[DD-r2SCANH] Mg3SiS2F6 in P-3m1: calculated energy band gap = 6.49 eV
[DFT-r2SCAN] Ta₅WCo₄ in P4/mmm, tetragonal, at 3 GPa: V/N = 14.4 Å3/atom
[HSEsol] Ga₂Al₄Sb₃As₃ in P3m1, trigonal: calculated energy band gap = 0.89 eV
[DFT-r2SCAN] InGaP₂ in P3m1, trigonal, +3% biaxial strain in the (0001) plane: V/N = 24.0 Å3/atom
[rev-vdW-DF2] ZrPt₂Se₆ in C2/m, monoclinic: E_form = -0.65 eV atom⁻¹
[PET-OMat-S (machine-learned potential)] CaCuP in Amm2, orthorhombic: V/N = 18.7 Å3/atom
[DFT-PBEsol] YLuCr₂O₈ in I4̄m2, tetragonal, no spin: V/N = 12.7 Å3/atom
[DFT-r2SCAN] SrIrNiBiSb in P4/nmm: E_form = -0.45 eV atom⁻¹
[PBEsol+SOC] SrSnSe3 in Pm-3m: N(E) within ~0.2 eV of EF = 0.510 states/eV per atom
[DFT-r2SCAN] MgZrPdHg in F4̄3m, cubic: V/N = 18.9 Å3/atom
[EAM (force field)] TaW₆Cu in P4/mmm, tetragonal: lowest optical phonon frequency at Γ (imaginary shown as negative) = 113.9 1/cm
[PET-OMat-S (machine-learned potential)] Ta5VCo10 in Immm, -1.5% biaxial strain in the (001) plane: V/N = 12.7 Å3/atom
[vdW-DF-C09] PbLa₂Nb₂O₉ in I4/mmm, tetragonal, on the lattice of BaLa2Nb2O9: calculated energy band gap = 1.41 eV
[DFT-PBEsol] CsEuTe₂ in P6₃/mmc, hexagonal: N(E) within ~0.2 eV of EF = 1.342 states/eV per atom, electron spin polarization in an energy window around EF = 82.15 %, max. atomic spin moment ms = 6.351 Bohr magnetons
[PET-OMat-S (machine-learned potential)] Pb₃SnHgSe₅ in R3m, rhombohedral: elastic modulus C11 = -47.90 GPa, elastic modulus C12 = 145.6 GPa, elastic modulus C13 = 31.39 GPa, elastic modulus C33 = 52.91 GPa, elastic modulus C44 = -165.6 GPa
[rMS-RPBEl] dhcp cobalt metal in P6₃/mmc, hexagonal, spins ferromagnetic: total magnetic moment per atom = 1.71 μ_B/atom [measured: Co (close-packed cubic, Fm-3m): saturation moment per atom = 1.7 μB]